Calculated properties

trigonal SeTeZr (P3m1, no. 156) | HSE06 | theoretical least direct gap: 0.95 eV
cubic Ba2CaO6U (Fm-3m, no. 225) | r2SCAN | theoretical least direct gap: 2.46 eV